Simulation summary

When ordered NaBa0.5Sr0.5As (space group P-4m2, tetragonal) is calculated with optB88-vdW, the energy of mixing from NaSrAs and NaBaAs in the F-43m structure is 6.379 meV/atom.

When ordered NaBa0.75Sr0.25As (space group P-43m, cubic) is calculated with CAM-B3LYP, the energy of mixing from NaSrAs and NaBaAs in the F-43m structure is 5.428 meV/atom.